Within ωB97M-V//ωB97X-D3(BJ), the gas-phase dissociative electron attachment e⁻ + MoO(OEt) → MoO⁻ + OEt (remark: not checked against measurements; a ground state's spin is unsure; a structure keeps a stray imaginary mode) is found to have a 0 K thermochemical limit for the reaction of 3.26 eV.

the gas-phase dissociative ionization e⁻ + TiMe → Ti⁺ + CH3 + 2 e⁻ was studied in r2SCAN-D4//ωB97X-D3(BJ) (remark: not checked against measurements), where its 0 K thermochemical limit for the reaction equals 8.89 eV.

the gas-phase dissociative ionization e⁻ + BMeCl2 → BMeCl + Cl⁺ + 2 e⁻ was studied in CCSD(T)//ωB97X-D3(BJ) (remark: not checked against measurements), where its 0 K thermochemical limit for the reaction equals 18.08 eV.

Within ωB97M-V//ωB97X-D3(BJ), the gas-phase dissociative ionization e⁻ + Mo(NtBu)2H → Mo(NtBu)2 + H⁺ + 2 e⁻ (remark: not checked against measurements; a ground state's spin is unsure) is found to have a 0 K thermochemical limit for the reaction of 16.59 eV.

Within CCSD(T)//ωB97X-D3(BJ), dissociative electron attachment to gas-phase FeCl(CO) producing FeCl⁻ and CO (remark: not checked against measurements) is found to have a 0 K thermochemical limit for the reaction of -0.08 eV.

the gas-phase dissociative ionization e⁻ + InCl2(NC4H8) → InCl(NC4H8)⁺ (as loosely held pieces) + Cl + 2 e⁻ (ligand: pyrrolidino) was studied in r2SCAN-D4//ωB97X-D3(BJ) (remark: not checked against measurements), where its 0 K thermochemical limit for the reaction equals 8.66 eV.

Within ωB97M-V//ωB97X-D3(BJ), the gas-phase reaction e + TiCl2(OH) → TiCl(OH) + Cl⁺ + 2e (remark: not checked against measurements) is found to have a 0 K thermochemical limit for the reaction of 17.63 eV.

the gas-phase reaction e + GeCl3I → GeCl2I + Cl⁺ + 2e was studied in CCSD(T)//ωB97X-D3(BJ) (remark: not checked against measurements), where its 0 K thermochemical limit for the reaction equals 16.61 eV.

Within B2GP-PLYP-D3(BJ)//ωB97X-D3(BJ), the gas-phase dissociative electron attachment e⁻ + AlMe2(SiH3) → AlMe2⁻ + SiH3 (remark: not checked against measurements) is found to have a 0 K thermochemical limit for the reaction of 2.16 eV.

Within ωB97M-V//ωB97X-D3(BJ), the gas-phase dissociative electron attachment e⁻ + BMe(AsH3) → B(AsH3)⁻ (as loosely held pieces) + CH3 (remark: not checked against measurements; a ground state's spin is unsure) is found to have a 0 K thermochemical limit for the reaction of 3.03 eV.

Within ωB97M-V//ωB97X-D3(BJ), the process RhF(g) + e⁻ → Rh(g) + F⁺(g) + 2e⁻ (remark: not checked against measurements; unsure, as CCSD(T) disagrees; a ground state's spin is unsure; an atom's spin-orbit lowering may be too small) is found to have a 0 K thermochemical limit for the reaction of 21.66 eV.

the gas-phase ion-pair formation e⁻ + SiHFBr → SiHF⁺ + Br⁻ + e⁻ was studied in PBE0-D3(BJ)//ωB97X-D3(BJ) (remark: not checked against measurements), where its 0 K thermochemical limit for the reaction equals 8.95 eV.

Within B2GP-PLYP-D3(BJ)//ωB97X-D3(BJ), the gas-phase reaction e + PbOCl2 → PbCl2 + O⁺ + 2e (remark: not checked against measurements) is found to have a 0 K thermochemical limit for the reaction of 14.49 eV.

Within CCSD(T)//ωB97X-D3(BJ), the gas-phase DEA channel BCl(OH)2 + e⁻ → BCl(OH) + OH⁻ (remark: not checked against measurements) is found to have a 0 K thermochemical limit for the reaction of 4.51 eV.

the gas-phase dissociative ionization e⁻ + MoCpH(CO) → MoCpH⁺ + CO + 2 e⁻ was studied in PBE0-D3(BJ)//ωB97X-D3(BJ) (remark: not checked against measurements), where its 0 K thermochemical limit for the reaction equals 8.20 eV.

Within ωB97M-V//ωB97X-D3(BJ), the gas-phase electron-impact dissociative ionization e + WSCl → WS⁺ + Cl + 2e (remark: not checked against measurements) is found to have a 0 K thermochemical limit for the reaction of 12.28 eV.

Within PBE0-D3(BJ)//ωB97X-D3(BJ), the gas-phase dissociative ionization e⁻ + SnF2(NH2)2 → SnF(NH2)2 + F⁺ + 2 e⁻ (remark: not checked against measurements) is found to have a 0 K thermochemical limit for the reaction of 22.12 eV.

the gas-phase dissociative electron attachment e⁻ + CuCp(NCMe) → CuCp⁻ + MeCN (NCMe: acetonitrile) was studied in B2GP-PLYP-D3(BJ)//ωB97X-D3(BJ) (remark: not checked against measurements; a structure keeps a stray imaginary mode), where its 0 K thermochemical limit for the reaction equals 0.84 eV.

Within ωB97M-V//ωB97X-D3(BJ), the electron-induced heterolysis TaCl4(OSiH3) → TaCl4⁺ + SiH3O⁻ in the gas phase (remark: not checked against measurements) is found to have a 0 K thermochemical limit for the reaction of 8.71 eV.

the electron-attachment-induced fragmentation of vapor-phase SiCl3(NCO) into SiCl2(NCO)⁻ and neutral Cl was studied in PBE0-D3(BJ)//ωB97X-D3(BJ) (remark: not checked against measurements), where its 0 K thermochemical limit for the reaction equals 1.86 eV.

the gas-phase dissociative electron attachment e⁻ + Si(vinyl)Cl → SiCl + C2H3⁻ was studied in ωB97M-V//ωB97X-D3(BJ) (remark: not checked against measurements), where its 0 K thermochemical limit for the reaction equals 2.96 eV.

the reaction CHFBrI(g) + e⁻ → CHBrI(g) + F⁻(g) was studied in B2GP-PLYP-D3(BJ)//ωB97X-D3(BJ) (remark: not checked against measurements), where its 0 K thermochemical limit for the reaction equals 1.08 eV.

Within ωB97M-V//ωB97X-D3(BJ), the gas-phase dissociative electron attachment e⁻ + RuCpCl(CO) → RuCp(CO) + Cl⁻ (remark: not checked against measurements) is found to have a 0 K thermochemical limit for the reaction of 0.46 eV.

Within r2SCAN-D4//ωB97X-D3(BJ), the gas-phase dissociative ionization e⁻ + ZrCpF2 → ZrCpF + F⁺ + 2 e⁻ (remark: not checked against measurements) is found to have a 0 K thermochemical limit for the reaction of 24.18 eV.